Simulation summary

rhombohedral Rb$_{4}$CdCl$_{6}$ (space group R$\bar{3}$c) by r²SCAN+rVV10 → net spin moment 0.0 μB per atom
rhombohedral Cu$_{2}$B$_{2}$S$_{3}$ (space group R$\bar{3}$c) by DFT (PBE) → net spin moment 0.0 μB per atom
orthorhombic AgHCl$_{3}$ (space group Pnma) by r2SCAN meta-GGA → net spin moment 0.0 μB per atom
PbGeO3 (space group R-3) by r²SCAN+rVV10 → net spin moment 0.0 μB per atom
triclinic ICl$_{3}$ (space group P$\bar{1}$) by r²SCAN+rVV10 → net spin moment 0.0 μB per atom
tetragonal LiMgCoH$_{6}$ (space group P4/nmm) by r2SCAN meta-GGA → net spin moment 0.0 μB per atom
CsRbO (space group R3m) by HSE06 hybrid DFT → net spin moment 0.0 μB per atom
Mn2MoO4 (space group C2/c) by r²SCAN+U+rVV10 → net spin moment 0.0 μB per atom